DFT results

Calculations on a Zn atom (neighbours O at 1.95, 2.03 and 2.04 Å; H at 1.73 Å; nearest metal Zn at 2.81 Å; 1.73 Å from the defect) at an O vacancy holding one H (charge 0; as H on metal; the missing O was bonded to 1 In and 2 Zn; nearest metals Zn at 1.8 Å, Zn at 1.8 Å, In at 2.6 Å, Ga at 3.3 Å and Ga at 3.7 Å) in a-InGaZnO (In:Ga:Zn = 1:2:1) with r2SCAN (remark: a learned potential made the glass; this form is never the stable one in HSE06) yield a net s spin on the atom (in its PAW sphere) of -0.002 electrons, a net p spin on the atom (in its PAW sphere) of 0.001 electrons and a net d spin on the atom (in its PAW sphere) of 0.006 electrons.

With LAK on r2SCAN geometries, we obtain for an O atom (bonded to 2 In and 1 Zn; 2.87 Å from the defect) at interstitial H (charge -1; as H on metal; nearest metals Zn at 1.8 Å, In at 1.8 Å, In at 2.6 Å, In at 3.2 Å and Ga at 3.3 Å) in a-InGaZnO4 (remark: such values missed their lab check; a learned potential made the glass; usually not the lowest form at this charge; includes a lasting rearrangement of the glass) a quadrupole coupling C_Q of ¹⁷O of 3.64 MHz.

With r2SCAN + Boltzmann transport, we obtain for flat, adsorbate-free fcc Cu(111) surface ((1×1) surface cell) (remark: this method missed its lab check) a diffuseness 1 - p of electron scattering (share of drift momentum lost, 0 if specular) of 0.197, an added resistivity times thickness per surface of a thick film of 2.30 μΩ cm nm, a diffuseness 1 - p of electron scattering (share of drift momentum lost, 0 if specular) (before relaxation) of 0.197 and an added resistivity times thickness per surface of a thick film (if it were fully diffuse) of 11.66 μΩ cm nm.

Calculations on the reaction RuCp2 → C10H9Ru* + H* (by C-H scission, with the H going to the surface's N; RuCp2 = bis(cyclopentadienyl)ruthenium) at a full inhibitor layer of acetic acid (bound by AcOH → C2H3O2* + ½ H2; 5.6 per nm²) on bare (100) face of TiN (supercell area 1.78 nm², p_gas = 10 Pa) with transition-state theory on r2SCAN+rVV10 (remark: not checked against measurements; a higher saddle may lie on the way; with estimated vibrations) yield a Arrhenius activation energy of the reaction from the adsorbed state (250 °C) of 3.50 eV, a log10 of the prefactor of the reaction from the adsorbed state in s⁻¹ (250 °C) of 12.8, a log10 of the rate constant of the reaction from the adsorbed state in s⁻¹ (250 °C) of -21.0 and a log10 of the forward rate per site in s⁻¹, ignoring the reverse reaction (250 °C) of -28.9.

With PBE0-D3(BJ)/SMD//B3LYP-D4, we obtain for the aqueous cleavage of the Si-Cl bond of Si(OSiH3)2(OH)-Cl (a cluster model of SiO2 with leftover Cl) by OH⁻ (3 further explicit waters, etchant at 1 mol/L, direct path with no adduct) (remark: this method missed its lab check) a Gibbs energy barrier at 25 °C (largest rise from the reactants or any minimum reached first) of 53.6 kJ/mol and a log10 of the Eyring rate per bond in s⁻¹ (25 °C, 1 mol/L of etchant) of 3.4.

With HISS, we obtain for one added water molecule (whole or as two hydroxyls) in amorphous Ga-Zn oxide (Ga:Zn = 1:1) (at a site beside a void where it rests at charge 0 as two hydroxyls, with O bonded to Ga at 2.01 Å, Zn at 2.10 Å, Ga at 2.14 Å, and O bonded to Ga at 2.01 Å, Zn at 2.04 Å, Fermi level at the conduction band minimum, against water vapour) (remark: a learned potential made the glass; not checked against measurements, and a related check on crystals missed; without dispersion; one site in one model) a formation energy (charge 0) of -0.33 eV.

With r2SCAN+rVV10, we obtain for polar orthorhombic (Pca2_1) HfO2, Y on 6.25% of cation sites, Ti on 3.12% of cation sites, compensating O vacancies on 1.56% of O sites (stress-free, one Hf29Y2TiO63 SQS, monodomain, 1 = long axis, 3 = polarization direction with fluorite as the nonpolar reference) (remark: not checked against measurements) an elastic constant C44 of 88 GPa, an elastic constant C55 of 85 GPa and an elastic constant C66 of 125 GPa.

With r2SCAN, we obtain for an oxygen atom occupying an arsenic lattice site in zinc-blende GaAs (charge state -1, O relaxed off-center) (remark: rough, as a distortion around the defect is nearly unstable) an on-site force constant of O (softest direction) of 2.5 eV/Å², an on-site force constant of O (intermediate direction) of 10.2 eV/Å² and an on-site force constant of O (stiffest direction) of 15.1 eV/Å².

Calculations on α-cristobalite SiO2(101) with 4.9 single silanols per nm², after replacing 2.5 OH per nm² by Cl (1.63 nm² cell) with r2SCAN+rVV10 (remark: from a provisional projection) yield a mean Cl-Si ICOHP (added Cl bonded to 1 Si) of -8.08 eV and a mean Cl-Si bond order ICOBI (added Cl bonded to 1 Si) of 0.89.

With PBE0-D3(BJ)//ωB97X-D3(BJ), we obtain for gaseous TiCpH (name: (cyclopentadienyl)hydridotitanium) (remark: not checked against measurements; a ground state's spin is unsure; more diffuse functions might bind the anion more) an adiabatic electron affinity of 0.36 eV and an anion vertical detachment energy of 0.37 eV.

With HSE06 + Boltzmann transport with a constant mean free path, we obtain for SrGe2 in P-3m1 (r2SCAN structure) (remark: the same calculation in r2SCAN missed its lab check; the mean Hall coefficient's sign depends on the scattering that is assumed; so anisotropic that a polycrystal's value can lie far from the mean) an ordinary weak-field Hall coefficient at 295 K (negative if electron-like) (field along a) of -11.0 ×10⁻¹⁰ m³/C, an ordinary weak-field Hall coefficient at 295 K (negative if electron-like) (field along c) of -37.9 ×10⁻¹⁰ m³/C and an ordinary weak-field Hall coefficient at 295 K (negative if electron-like) (averaged over directions) of -20.0 ×10⁻¹⁰ m³/C.

Calculations on SiH2I2* → SiHI2* + H* on Co/Si-terminated CoSi2(110) with harmonic transition-state theory on optB88-vdW//rev-vdW-DF2 (remark: the same calculation in rev-vdW-DF2 missed its lab check on barriers; it probably has a faster way to split; no saddle was found on the path) yield a log10 of the forward rate constant in s⁻¹ (200 °C) of 11.3, a log10 of the forward rate constant in s⁻¹ (300 °C) of 11.7, a log10 of the forward rate constant in s⁻¹ (400 °C) of 12.0, a log10 of the backward rate constant in s⁻¹ (300 °C, per site at unit coverages) of 4.8 and a log10 of the reaction probability per collision from the gas (300 °C) of 0.0.